Q: What does SevenNet-l3i5 (machine-learned potential) give for NaPt2 intermetallic (Fd-3m) (lattice parameters set to NaAg2 values) (remark: without LO-TO splitting)?
A: The maximum zone-center phonon frequency (no LO-TO splitting) is 125 1/cm.

Q: What does r²SCAN give for Fe6PdNi intermetallic (P4/mmm)?
A: The DOS within ~0.2 eV of EF is 0.634 states/eV per atom, the near-EF spin polarization is -60.67 % and the maximum local spin moment is 3.123 Bohr magnetons.

Q: What does rev-vdW-DF2 give for MnSiCl6 (R3) (remark: doubtful)?
A: The harmonic average of the effective mass of holes over crystal directions is 4.891 m0.

In the lab, unstrained BeSe (sphalerite, F-43m) shows a = 5.139 Å (298 K) and a density of 4.315 g/cm³.
Task: estimate the GGA-PBEsol result for zinc-blende BeSe (F-43m) (-1.2% uniaxial strain along [111]).
Answer: lattice parameter a 5.116 angstrom, ρ 4.365 g/cm3, average distance from each atom to its closest neighbor 2.205 angstrom, distance from selenium to the closest atom in its first coordination shell 2.205 angstrom, largest Se–ligand distance in the first coordination shell 2.219 angstrom and average transverse strain 0.214 %

Task: estimate the MACE-MPA-0 (machine-learned potential) result for the barium cobalt bismuth oxide BaCo2Bi2O (P4/mmm).
Answer: G_Hill 10.83 GPa, polycrystalline Young's modulus (Hill) 30.39 GPa, second-order elastic constant C11 78.59 GPa, second-order elastic constant C12 51.23 GPa, second-order elastic constant C13 37.33 GPa and second-order elastic constant C33 68.19 GPa

Q: What does PET-OMat-S (machine-learned potential) give for Ba2YTaF12 (C222) (+1% uniaxial strain along [010])?
A: The energy relative to the unstrained structure is 0.193 meV/atom and the uniaxial normal stress (compression negative) is 0.375 GPa.

Task: estimate the vdW-DF-cx result for CrNiC2O6 (R-3).
Answer: magnetization M 0.20 Bohr magnetons per atom

Task: estimate the PET-OMAD-S (machine-learned potential) result for Hg3SeTe2 (P-3m1) (remark: without LO-TO splitting).
Answer: maximum zone-center phonon frequency (no LO-TO splitting) 114 1/cm

Task: estimate the GGA-PBE result for the tantalum niobium phosphide TaNb2P3 (I4/mmm) (under 12 GPa).
Answer: calculated energy gap 0.00 eV

Task: estimate the r²SCAN result for ordered InP0.5As0.5 (P3m1).
Answer: enthalpy of formation -0.37 eV atom⁻¹

Q: What does PBE+D3(BJ) give for ZrTiBr3Cl3 (P31m)?
A: The mean atomic volume is 27.4 Å^3/atom.

As measured, SiC (phase not stated) has a density of 3.17 g/cm³ (293 K).
Q: What does GGA-PBE give for SiC (P63/mmc)?
A: The ρ is 3.924 g/cm3, the average distance from each atom to its closest neighbor is 2.040 angstrom, the lattice parameter a is 2.871 angstrom, the c lattice constant is 4.754 angstrom and the smallest separation between any silicon atom and another atom is 2.040 angstrom.

Q: What does vdW-DF-C09 give for 1T-GeSe2 (P-3m1) (lattice parameters set to SnSe2 values) (remark: without LO-TO splitting)?
A: The maximum zone-center phonon frequency (no LO-TO splitting) is 243 1/cm.

Q: What does GGA-PBE give for CdZnGe2O6 (R3) (on the lattice of CdZnSn2O6)?
A: The calculated smallest direct gap is 0.996 eV.

Q: What does PET-OMAD-S (machine-learned potential) give for the strontium copper oxide Sr2Cu3O5 (Immm) ((100) biaxial strain, ε = -3%)?
A: The mean atomic volume is 11.7 Å^3/atom.

Task: estimate the GGA-PBEsol result for the indium gallium phosphide In5GaP6 (P3m1) (uniaxial strain ε = +1.5% along [0001]).
Answer: harmonic average of the effective mass of holes over crystal directions 0.115 m0, energy relative to the unstrained structure 1.928 meV/atom and uniaxial normal stress (compression negative) 1.708 GPa